Relaxed structures from a DFT study of these cases:
- Zn in place of one Ni atom in the top plane of the ferromagnetic Ni(100) surface
- Zn in place of one Ni atom 1.7 Å below the ferromagnetic Ni(100) surface
- Zn in place of one Ni atom 3.4 Å below the ferromagnetic Ni(100) surface
- Zn in place of one Ni atom 5.2 Å below the ferromagnetic Ni(100) surface

They can include metastable forms, forms that only their symmetry keeps from distorting, and reference structures, such as a clean host or a free molecule. Many lattices were held, and may come from another functional. Learned potentials proposed many of the starting structures, and made any amorphous part.

A slab (62 Ni and 1 Zn atoms, net moment 37.1 μB), relaxed in rev-vdW-DF2 with the first 18 atoms held:
63
Lattice="7.4071 0 0 0 7.4071 0 0 0 24" pbc="T T F"
Ni 0 0 5.5
Ni 2.469 0 5.5
Ni 4.938 0 5.5
Ni 0 2.469 5.5
Ni 2.469 2.469 5.5
Ni 4.938 2.469 5.5
Ni 0 4.938 5.5
Ni 2.469 4.938 5.5
Ni 4.938 4.938 5.5
Ni 1.234 1.234 7.246
Ni 3.704 1.234 7.246
Ni 6.173 1.234 7.246
Ni 1.234 3.704 7.246
Ni 3.704 3.704 7.246
Ni 6.173 3.704 7.246
Ni 1.234 6.173 7.246
Ni 3.704 6.173 7.246
Ni 6.173 6.173 7.246
Ni 0 0 8.999
Ni 2.469 0 8.998
Ni 4.938 0 8.998
Ni 0 2.469 8.999
Ni 2.468 2.469 8.999
Ni 4.938 2.469 8.998
Ni 0 4.938 8.999
Ni 2.468 4.937 8.999
Ni 4.938 4.938 8.998
Ni 1.234 1.232 10.747
Ni 3.704 1.234 10.748
Ni 6.172 1.234 10.748
Ni 3.706 3.703 10.747
Ni 6.17 3.703 10.747
Ni 1.234 6.174 10.747
Ni 3.704 6.173 10.748
Ni 6.172 6.173 10.748
Ni 1.234 3.703 10.753
Ni 2.471 0 12.498
Ni 4.938 0 12.502
Ni 7.405 0 12.498
Ni 2.47 2.468 12.491
Ni 4.938 2.467 12.498
Ni 7.406 2.468 12.492
Ni 2.47 4.939 12.491
Ni 4.938 4.94 12.498
Ni 7.406 4.939 12.492
Ni 1.234 1.236 14.245
Ni 1.235 3.703 14.247
Ni 3.702 3.703 14.244
Ni 6.174 3.703 14.245
Ni 1.234 6.171 14.245
Ni 3.707 1.231 14.26
Ni 6.168 1.231 14.261
Ni 3.707 6.176 14.26
Ni 6.168 6.176 14.261
Ni 0.023 0 15.943
Ni 2.444 0 15.943
Ni 0.001 2.47 15.938
Ni 2.468 2.47 15.938
Ni 4.938 2.493 15.943
Ni 0.001 4.937 15.938
Ni 2.468 4.937 15.938
Ni 4.938 4.914 15.943
Zn 4.936 0 16.164

A slab (62 Ni and 1 Zn atoms, net moment 36.9 μB), relaxed in rev-vdW-DF2 with the first 18 atoms held:
63
Lattice="7.4071 0 0 0 7.4071 0 0 0 24" pbc="T T F"
Ni 0 0 5.5
Ni 2.469 0 5.5
Ni 4.938 0 5.5
Ni 0 2.469 5.5
Ni 2.469 2.469 5.5
Ni 4.938 2.469 5.5
Ni 0 4.938 5.5
Ni 2.469 4.938 5.5
Ni 4.938 4.938 5.5
Ni 1.234 1.234 7.246
Ni 3.704 1.234 7.246
Ni 6.173 1.234 7.246
Ni 1.234 3.704 7.246
Ni 3.704 3.704 7.246
Ni 6.173 3.704 7.246
Ni 1.234 6.173 7.246
Ni 3.704 6.173 7.246
Ni 6.173 6.173 7.246
Ni 0 0 9.001
Ni 2.469 0 8.997
Ni 4.938 0 9.001
Ni 0 2.469 8.997
Ni 2.469 2.469 8.998
Ni 4.939 2.469 8.997
Ni 0 4.938 9.001
Ni 2.469 4.939 8.997
Ni 4.938 4.938 9.001
Ni 1.239 1.239 10.745
Ni 3.7 1.239 10.745
Ni 6.173 1.238 10.748
Ni 1.239 3.7 10.745
Ni 3.7 3.7 10.745
Ni 6.173 3.701 10.748
Ni 1.238 6.173 10.748
Ni 3.701 6.173 10.748
Ni 6.173 6.173 10.753
Ni 0.013 0.013 12.484
Ni 2.47 0 12.501
Ni 4.927 0.012 12.484
Ni 0 2.47 12.501
Ni 2.47 2.47 12.507
Ni 4.939 2.47 12.501
Ni 0.012 4.927 12.484
Ni 2.47 4.939 12.501
Ni 4.927 4.927 12.484
Zn 6.174 6.174 14.25
Ni 1.23 1.23 14.265
Ni 3.71 1.23 14.265
Ni 6.173 1.245 14.271
Ni 1.23 3.71 14.265
Ni 3.71 3.71 14.265
Ni 6.173 3.696 14.272
Ni 1.245 6.173 14.271
Ni 3.696 6.173 14.272
Ni 2.47 2.47 15.946
Ni 0.012 0.012 15.992
Ni 2.47 0.002 15.962
Ni 4.929 0.012 15.992
Ni 0.002 2.47 15.962
Ni 4.938 2.47 15.962
Ni 0.012 4.929 15.992
Ni 2.47 4.938 15.962
Ni 4.929 4.929 15.992

A slab (62 Ni and 1 Zn atoms, net moment 37 μB), relaxed in rev-vdW-DF2 with the first 18 atoms held:
63
Lattice="7.4071 0 0 0 7.4071 0 0 0 24" pbc="T T F"
Ni 0 0 5.5
Ni 2.469 0 5.5
Ni 4.938 0 5.5
Ni 0 2.469 5.5
Ni 2.469 2.469 5.5
Ni 4.938 2.469 5.5
Ni 0 4.938 5.5
Ni 2.469 4.938 5.5
Ni 4.938 4.938 5.5
Ni 1.234 1.234 7.246
Ni 3.704 1.234 7.246
Ni 6.173 1.234 7.246
Ni 1.234 3.704 7.246
Ni 3.704 3.704 7.246
Ni 6.173 3.704 7.246
Ni 1.234 6.173 7.246
Ni 3.704 6.173 7.246
Ni 6.173 6.173 7.246
Ni 0 0 9.007
Ni 2.471 0 9.002
Ni 4.936 0 9.002
Ni 0 2.471 9.002
Ni 2.472 2.472 8.997
Ni 4.935 2.472 8.997
Ni 0 4.936 9.002
Ni 2.472 4.935 8.997
Ni 4.935 4.935 8.997
Ni 1.245 1.245 10.745
Ni 6.162 1.245 10.745
Ni 1.245 6.162 10.745
Ni 6.162 6.162 10.745
Ni 3.704 1.235 10.758
Ni 1.235 3.704 10.758
Ni 3.704 3.704 10.761
Ni 6.172 3.704 10.758
Ni 3.704 6.172 10.758
Zn 0 0 12.52
Ni 2.484 0 12.518
Ni 4.923 0 12.518
Ni 0 2.484 12.518
Ni 2.467 2.466 12.518
Ni 4.941 2.466 12.518
Ni 0 4.923 12.518
Ni 2.467 4.941 12.518
Ni 4.941 4.941 12.518
Ni 1.245 1.246 14.305
Ni 3.704 1.235 14.288
Ni 6.162 1.245 14.305
Ni 1.235 3.704 14.288
Ni 3.703 3.704 14.282
Ni 6.172 3.704 14.288
Ni 1.245 6.162 14.305
Ni 3.704 6.172 14.288
Ni 6.162 6.162 14.305
Ni 0 0 15.976
Ni 2.474 0 15.987
Ni 4.932 0 15.987
Ni 0 2.475 15.987
Ni 2.476 2.477 15.992
Ni 4.931 2.477 15.992
Ni 0 4.933 15.987
Ni 2.476 4.931 15.992
Ni 4.931 4.931 15.992

A slab (62 Ni and 1 Zn atoms, net moment 36.9 μB), relaxed in rev-vdW-DF2 with the first 18 atoms held:
63
Lattice="7.4071 0 0 0 7.4071 0 0 0 24" pbc="T T F"
Ni 0 0 5.5
Ni 2.469 0 5.5
Ni 4.938 0 5.5
Ni 0 2.469 5.5
Ni 2.469 2.469 5.5
Ni 4.938 2.469 5.5
Ni 0 4.938 5.5
Ni 2.469 4.938 5.5
Ni 4.938 4.938 5.5
Ni 1.234 1.234 7.246
Ni 3.704 1.234 7.246
Ni 6.173 1.234 7.246
Ni 1.234 3.704 7.246
Ni 3.704 3.704 7.246
Ni 6.173 3.704 7.246
Ni 1.234 6.173 7.246
Ni 3.704 6.173 7.246
Ni 6.173 6.173 7.246
Ni 2.478 0.01 8.992
Ni 4.938 0 9.005
Ni 7.397 0.01 8.992
Ni 0 2.469 9.005
Ni 2.469 2.469 9.005
Ni 4.938 2.469 9.007
Ni 2.478 4.929 8.992
Ni 4.938 4.938 9.005
Ni 7.398 4.929 8.992
Ni 1.235 1.248 10.765
Ni 3.701 1.232 10.764
Ni 6.175 1.232 10.764
Ni 1.235 3.691 10.766
Ni 3.701 3.706 10.764
Ni 6.175 3.706 10.764
Zn 1.234 6.173 10.769
Ni 3.716 6.172 10.766
Ni 6.159 6.172 10.765
Ni 2.481 0.012 12.539
Ni 4.938 0.002 12.524
Ni 7.395 0.012 12.54
Ni 2.471 2.469 12.524
Ni 4.939 2.469 12.521
Ni 7.405 2.469 12.524
Ni 2.481 4.926 12.539
Ni 4.939 4.936 12.524
Ni 7.395 4.926 12.539
Ni 1.235 1.238 14.29
Ni 3.707 1.238 14.299
Ni 6.169 1.238 14.298
Ni 1.235 3.7 14.291
Ni 3.708 3.7 14.298
Ni 6.169 3.7 14.299
Ni 1.235 6.172 14.282
Ni 3.707 6.172 14.291
Ni 6.169 6.172 14.291
Ni 0.002 2.469 15.991
Ni 2.467 2.469 15.991
Ni 4.938 2.469 15.991
Ni 0.001 4.939 15.981
Ni 2.468 4.939 15.98
Ni 4.938 4.94 15.991
Ni 0.001 7.406 15.98
Ni 2.468 7.406 15.98
Ni 4.938 7.405 15.991
